Calculated properties

r²SCAN gives rhombohedral Ba₂CdB₂O₆ (space group #166) a clamped-ion permittivity ε∞ computed with the r2SCAN functional of 3.41.
r²SCAN gives orthorhombic CaSr₂Br₆ (space group #62) a clamped-ion permittivity ε∞ computed with the r2SCAN functional of 3.11.
r²SCAN predicts that LiBF4 (space group Cmcm) has a clamped-ion permittivity ε∞ computed with the r2SCAN functional of 1.82.
r²SCAN predicts that cubic ZrSrO₃ (space group #221) has a clamped-ion permittivity ε∞ computed with the r2SCAN functional of 4.20.
r²SCAN gives cubic Tl₃KCl₄ (space group #229) a clamped-ion permittivity ε∞ computed with the r2SCAN functional of 4.49.
r²SCAN predicts that LiSrN (space group P42/mmc) has a clamped-ion permittivity ε∞ computed with the r2SCAN functional of 5.85.
r²SCAN gives tetragonal GaAgGeSe₄ (space group #82) a clamped-ion permittivity ε∞ computed with the r2SCAN functional of 7.26.
r²SCAN gives Mg3TeS2 (space group Cmc21) a clamped-ion permittivity ε∞ computed with the r2SCAN functional of 4.31.
r²SCAN predicts that monoclinic ThS₃O₁₁ (space group #5) has a clamped-ion permittivity ε∞ computed with the r2SCAN functional of 2.82.
r²SCAN gives tetragonal ordered Ba₀.₂Sr₀.₈O (space group #87) a clamped-ion permittivity ε∞ computed with the r2SCAN functional of 3.62.
r²SCAN predicts that baddeleyite-type NbON (space group #14) has a clamped-ion permittivity ε∞ computed with the r2SCAN functional of 9.31.
r²SCAN predicts that tetragonal AlLi₂NaF₆ (space group #142) has a clamped-ion permittivity ε∞ computed with the r2SCAN functional of 1.85.
r²SCAN gives Sr2SeS (space group R-3m) a clamped-ion permittivity ε∞ computed with the r2SCAN functional of 4.52.
r²SCAN gives Na2C2 (space group I41/acd) a clamped-ion permittivity ε∞ computed with the r2SCAN functional of 2.52.
r²SCAN predicts that AgBiSeBr2 (space group Cmcm) has a clamped-ion permittivity ε∞ computed with the r2SCAN functional of 8.33.
r²SCAN gives trigonal YLu₂O₃F₃ (space group #164) a clamped-ion permittivity ε∞ computed with the r2SCAN functional of 3.28.
r²SCAN predicts that monoclinic ordered Na₀.₅Li₀.₅BaF₃ (space group #14) has a clamped-ion permittivity ε∞ computed with the r2SCAN functional of 2.39.
r²SCAN gives tetragonal Li₂RbSbS₄ (space group #121) a clamped-ion permittivity ε∞ computed with the r2SCAN functional of 4.03.
r²SCAN gives CsInSnCl6 (space group Pna21) a clamped-ion permittivity ε∞ computed with the r2SCAN functional of 2.84.
r²SCAN predicts that Sr3Sc2O5Cl2 (space group I4/mmm) has a clamped-ion permittivity ε∞ computed with the r2SCAN functional of 3.62.
r²SCAN gives monoclinic WLu₂O₆ (space group #13) a clamped-ion permittivity ε∞ computed with the r2SCAN functional of 4.62.
r²SCAN gives Li2MgSiO4 (space group I-42m) a clamped-ion permittivity ε∞ computed with the r2SCAN functional of 2.62.
r²SCAN gives LiAgTe2F10 (space group P-1) a clamped-ion permittivity ε∞ computed with the r2SCAN functional of 2.49.
r²SCAN predicts that palmierite-type Nb₂Ba₃O₈ has a clamped-ion permittivity ε∞ computed with the r2SCAN functional of 3.53.
r²SCAN gives tetragonal BeMgSiO₄ (space group #82) a clamped-ion permittivity ε∞ computed with the r2SCAN functional of 2.65.
r²SCAN gives orthorhombic InRbH₂ (space group #63) a clamped-ion permittivity ε∞ computed with the r2SCAN functional of 5.46.
r²SCAN gives ZrIBr (space group R3m) a clamped-ion permittivity ε∞ computed with the r2SCAN functional of 10.41.
r²SCAN gives rhombohedral SrCO₃ (space group #155) a clamped-ion permittivity ε∞ computed with the r2SCAN functional of 2.50.
r²SCAN predicts that cubic RbClO₄ has a clamped-ion permittivity ε∞ computed with the r2SCAN functional of 2.07.
r²SCAN predicts that monoclinic VCu₂LiO₄ (space group #7) has a clamped-ion permittivity ε∞ computed with the r2SCAN functional of 7.34.
r²SCAN predicts that orthorhombic LuOCl (space group #59) has a clamped-ion permittivity ε∞ computed with the r2SCAN functional of 3.05.
r²SCAN predicts that orthorhombic IrPSe (space group #29) has a clamped-ion permittivity ε∞ computed with the r2SCAN functional of 13.66.